Crystal, Space group, Case, Functional, Remark, "Electron capture cross-section σn at 300 K via direct multiphonon emission, defect charge q = +1 before capture [cm²]", "Electron capture cross-section σn at 150 K via direct multiphonon emission, defect charge q = +1 before capture [cm²]", "Electron capture cross-section σn at 450 K via direct multiphonon emission, defect charge q = +1 before capture [cm²]", "Electron capture coefficient Cn at 300 K by direct multiphonon capture, initial charge state +1 [cm³/s]", "Activation energy of the electron capture cross-section near 300 K, charge state +1 [eV]"
monoclinic HfO2, P21/c, "Re on Hf's site, net spin 2 μB at charge +1 and 3 μB at charge 0", HSE06 + one-dimensional multiphonon theory, "a lower electronic state was found; other routes probably dominate; depends on where the coupling is taken; such values missed their lab check badly, and real capture can be far faster", 1.4e-16, 8.4e-17, 2.7e-16, 1.3e-09, 0.04